Calculated properties

Within WC, Cs4CuAuAs2 (space group No. 12) is found to have a calculated Eg^dir of 0.961 eV.

Within hybrid DFT (HSE06), wurtzite-derived ZnSiN2 ([100], [010] shear strain component = +1.8%) is found to have a calculated Eg^dir of 5.165 eV, a median energy of optical transitions of 10.64 eV, an E_strain of 1.427 meV/atom and a shear stress τ of 2.465 GPa.

Within HSE06+D3, C6H8FNSe2 (space group No. 76) is found to have a calculated Eg^dir of 3.914 eV.

Pb2SiO4 (space group No. 62) (under 5 GPa) was studied in DD-RSH-CAM, where its calculated Eg^dir equals 4.937 eV.

C2HgN2O2 (space group C2/m) was studied in r2SCAN+D4, where its calculated Eg^dir equals 3.048 eV.

Within M11, C10H10Cl2ZnN6O2 (space group No. 2) (keeping the C10H10Cl2HgN6O2 lattice) is found to have a calculated Eg^dir of 8.889 eV.

Within rev-vdW-DF2, HBr3 (space group P21/m) is found to have a calculated Eg^dir of 0.812 eV.

Within PBE0, C6HCl2N3O6 (space group C2) is found to have a calculated Eg^dir of 4.758 eV.

BaNiCl6 (space group No. 166) was studied in hybrid DFT (HSE06), where its calculated Eg^dir equals 1.139 eV.

TeAsCl (space group No. 12) was studied in HSE06+D3, where its calculated Eg^dir equals 1.572 eV and its hole effective mass mh* harmonically averaged over directions equals 0.526 m_0.

Within TASK, wurtz-stannite AgCd2GaS4 (-4.5% (001) biaxial strain) is found to have a calculated Eg^dir of 2.311 eV. Experimentally, unstrained AgCd2GaS4 (orthorhombic, Pmn21) has an optical gap of 2.15 eV (300 K).

Within r2SCAN+D3(BJ), Ga8Se5S3 (space group No. 156) (+1% (0001) biaxial strain) is found to have a calculated Eg^dir of 1.425 eV.